According to PBE, Ta3WSi2 [C2] has a lattice constant a of 7.956 angstrom, a lattice constant b of 6.128 angstrom, a c-axis lattice parameter of 7.947 angstrom, a crystallographic density D<sub>x</sub> of 13.66 g cm⁻³, a ⟨d<sub>NN</sub>⟩ of 2.578 angstrom and a β angle of the conventional unit cell of 100.9 deg. At the r²SCAN level, SnGe<sub>2</sub>Si<sub>5</sub> [P3m1] (-1.6% biaxial strain in the (0001) plane) shows a lattice constant a of 3.902 angstrom, a c-axis lattice parameter of 13.21 angstrom, a crystallographic density D<sub>x</sub> of 3.856 g cm⁻³, a ⟨d<sub>NN</sub>⟩ of 2.397 angstrom, a shortest bond length from Ge to its first coordination sphere of 2.393 angstrom and a maximum first-shell bond length around germanium of 2.525 angstrom. At the PBEsol level, FeCoB<sub>2</sub> [Pmn2<sub>1</sub>] shows a lattice constant a of 2.985 angstrom, a lattice constant b of 5.215 angstrom, a c-axis lattice parameter of 3.924 angstrom, a crystallographic density D<sub>x</sub> of 7.415 g cm⁻³, a ⟨d<sub>NN</sub>⟩ of 1.952 angstrom and a shortest bond length from Co to its first coordination sphere of 2.075 angstrom. At the PBE level, SnGe<sub>2</sub>N<sub>4</sub> [Pm] (-0.75% uniaxial strain along [100]) shows a lattice constant a of 8.208 angstrom, a lattice constant b of 3.227 angstrom, a c-axis lattice parameter of 8.335 angstrom, a crystallographic density D<sub>x</sub> of 5.446 g cm⁻³, a ⟨d<sub>NN</sub>⟩ of 1.893 angstrom and a shortest bond length from Sn to its first coordination sphere of 1.989 angstrom. According to PBE+D3(BJ), Sn2S3Se [Cm] (-1.2% biaxial strain in the (100) plane) has a lattice constant a of 24.59 angstrom, a lattice constant b of 3.667 angstrom, a c-axis lattice parameter of 6.343 angstrom, a crystallographic density D<sub>x</sub> of 4.957 g cm⁻³, a ⟨d<sub>NN</sub>⟩ of 2.595 angstrom and a shortest bond length from Sn to its first coordination sphere of 2.570 angstrom. At the PBE level, TlGaSeTe [C2] shows a lattice constant a of 10.72 angstrom, a lattice constant b of 8.435 angstrom, a c-axis lattice parameter of 6.953 angstrom, a crystallographic density D<sub>x</sub> of 6.384 g cm⁻³, a ⟨d<sub>NN</sub>⟩ of 2.737 angstrom and a β angle of the conventional unit cell of 127.3 deg. According to PBE, TaNbC [P3m1] (+1.5% uniaxial strain along [0001]) has a lattice constant a of 3.119 angstrom, a c-axis lattice parameter of 25.27 angstrom, a crystallographic density D<sub>x</sub> of 11.15 g cm⁻³, a ⟨d<sub>NN</sub>⟩ of 2.199 angstrom, a shortest bond length from Ta to its first coordination sphere of 2.195 angstrom and a maximum first-shell bond length around tantalum of 2.202 angstrom. At the PBEsol level, CdZn<sub>5</sub>SeTe<sub>5</sub> [P3m1] shows a lattice constant a of 4.274 angstrom, a c-axis lattice parameter of 21.20 angstrom, a crystallographic density D<sub>x</sub> of 5.726 g cm⁻³, a ⟨d<sub>NN</sub>⟩ of 2.600 angstrom, a shortest bond length from Cd to its first coordination sphere of 2.743 angstrom and a maximum first-shell bond length around cadmium of 2.782 angstrom.